Computed values

r²SCAN run on TlWSbO6 in Ima2 finished: mean atomic volume = 15.2 Å^3/atom
r²SCAN run on Ti7VN8 in Fm-3m finished: mean atomic volume = 9.4 Å^3/atom